compound, system, method, remark, result
clean InP(110), "reaction Zn(CH3)2(g) → ZnCH3* + CH3* (dissociative adsorption; ZnCH3 goes to the P atom and CH3 to the In atom) at two top atoms that face each other across a trough (bare In and bare P), 1.47 nm² cell", r²SCAN+rVV10, -, Bader charge of the reacting In atom at the transition state 0.99 e; Bader charge of the reacting P atom at the transition state -0.96 e; Bader charge of the reacting Zn atom at the transition state 0.82 e; Bader charge of the reacting C atom at the transition state -0.53 e
otherwise clean InN(10-10) surface, "reaction Ga(CH3)2* + H* → GaCH3* + CH4(g) (elimination from an adsorbed fragment; the group's CH3 leaves with the other site's H) at two bonded surface atoms (In-H and N-Ga(CH3)2), 1.61 nm² cell", r²SCAN+rVV10, a carrier lies partly on the slab's underside; the surface rearranged as it relaxed, Bader charge of the reacting In atom at the transition state 1.04 e; Bader charge of the reacting H atom at the transition state -0.01 e; Bader charge of the reacting Ga atom at the transition state 1.49 e; Bader charge of the reacting C atom at the transition state -0.39 e
a-SiO2 at a surface coverage of 4.1 OH/nm², "reaction O-H* + O-In(OH)2* → (O)2In(OH)* + H2O (condensation; following O-H* + InMe3 → O-InMe2* + CH4 and then O-InMe2* + H2O → O-InMe(OH)* + CH4 and then O-InMe(OH)* + H2O → O-In(OH)2* + CH4; the grafted In is bonded to one O and one OH of the surface), 1.45 nm² cell", r²SCAN+rVV10, one patch of a glass that a learned potential made; charges from the smooth valence density, Bader charge of the reacting In atom at the transition state 1.90 e
bare (110)-oriented InAs substrate, "etch step CH3Cl(g) → CH3 (on 1 As) + Cl (on 1 In) (CH3Cl breaking its C-Cl bond), 1.57 nm² cell", r²SCAN+rVV10, charges from the smooth valence density, Bader charge of the reacting In atom at the transition state 0.88 e; Bader charge of the reacting C atom at the transition state -0.14 e; Bader charge of the reacting Cl atom at the transition state -0.48 e